Computed values

## Li2Sr3GeTe2 in P-3m1
r²SCAN+rVV10 results
density: 4.26 g cm⁻³
decomposition energy (negative if stable): 35 meV atom⁻¹
energy of cohesion: 3.49 eV atom⁻¹

## CuPb2Bi2 in P4/mnc, spin-unpolarized
DFT-r2SCAN results
density: 10.68 g cm⁻³
energy of cohesion: 2.69 eV atom⁻¹
density of states at the Fermi energy: 0.422 per eV per atom

## W2ReRh3 in P2/c
DFT-r2SCAN results
mean energy for a set of vacant lattice sites: 3.10 eV

## CdGa2Se4 (cadmium gallium selenide) in Pc
r²SCAN+rVV10 results
ΔHf: -0.73 eV atom⁻¹

## ScZr2O4N in Cmcm
DFT-r2SCAN results
density: 4.55 g cm⁻³
decomposition energy (negative if stable): 29 meV atom⁻¹
energy of cohesion: 7.26 eV atom⁻¹

## Co6GeB2 in Immm, double counting: fixed, kelvin: 600
r²SCAN+DMFT at 600 K with a fixed double counting, paramagnetic results
charge gap of the paramagnetic DMFT solution: 0.0 eV
maximum persistent local magnetic moment along one axis in the paramagnetic state (DMFT): 0.42 μB

## Be4As2O in I-42d
r²SCAN+rVV10 results
average volume per atom: 14.1 Å³/atom

## Mo17O24 (0001) surface in R-3, on: cation
r²SCAN+U results
CO adsorption energy (ΔE_ads) at a cationic metal or metalloid center: -1.31 eV
H2O adsorption energy (ΔE_ads) at a cationic metal or metalloid center: -1.61 eV
relative energy of adsorption ΔEad(CO) − ΔEad(H2O) at a surface metal or metalloid ion: 0.30 eV

## RuIr3Ga4 in Im-3m
DFT-r2SCAN results
incompressibility: 245 GPa

## TiWN3 in Cmcm
DFT-r2SCAN results
theoretical band-gap energy: 0.00 eV

## Mn2CrMo2O12 in Pbcn
DFT-r2SCAN results
average volume per atom: 15.4 Å³/atom

## BiTaO4 in Pnna, (010) surface
G₀W₀@r²SCAN, with the vacuum from r²SCAN results
quasiparticle ionisation energy (IE) from G_0W_0: 6.14 eV
G0W0 electron affinity: 1.52 eV

## ScAlHf2N2 in P63/mmc, (10-10) surface
DFT-r2SCAN results
γ_surf: 1.63 J m-2

## Hf5Ni21Pt5Te10 in I4
DFT-r2SCAN results
ΔHf: -0.47 eV atom⁻¹

## CaAl2O4 (monocalcium aluminate) in Fd-3m, (100) slab
DFT-r2SCAN results
γ_surf: 0.80 J m-2

## Rb2CaCdF6 in I4/m
DD-r²SCANH with spin-orbit coupling results
theoretical band-gap energy: 10.62 eV